Q: What does r2SCAN give for W4Ta3La7O30 (space group #2)?
A: The shear modulus is 61.1 GPa, the Young's modulus is 158 GPa, the Poisson ratio is 0.29, the density is 7.80 g/cm³, the hydrostatic bulk modulus is 124 GPa and the universal anisotropy index is 0.54.